rhombohedral ordered CdS0.5Se0.5(11-20) slab in R3m, d_slab = 8.4 Å
functional: rev-vdW-DF2
remark: doubtful: it includes the strain energy of another functional's geometry
γ_surf: 0.44 J m⁻²

hexagonal C2 Cr1 Nb1(11-20) slab in P-6m2, d_slab = 5.8 Å
functional: PBE
remark: doubtful
γ_surf: 2.59 J m⁻²

hexagonal Re1 Si1 Zr1(10-10) slab in P-62m, d_slab = 12.0 Å
functional: PBEsol
γ_surf: 3.01 J m⁻²

tetragonal Cd(101) slab in I4/mmm, d_slab = 13.9 Å
functional: LDA
remark: doubtful: it includes the strain energy of another functional's geometry
γ_surf: 1.00 J m⁻²
lab value: Cd (phase not stated): mean surface energy 0.67 J/m² (573 K)

orthorhombic Mo1 Ti1(010) slab in Cmmm, d_slab = 4.6 Å
functional: LDA
γ_surf: 2.59 J m⁻²

YInN2 in P4/nmm, (100) surface, 6.9 Å film
functional: PBE
γ_surf: 1.58 J m⁻²

hexagonal ordered Mg0.5Zn0.5O(11-20) slab in P-6m2, d_slab = 7.0 Å
functional: LDA
γ_surf: 1.51 J m⁻²

monoclinic ordered In0.8Al0.2As(010) slab in Cm, d_slab = 8.6 Å
functional: PET-OMat-S (machine-learned potential)
γ_surf: 0.48 J m⁻²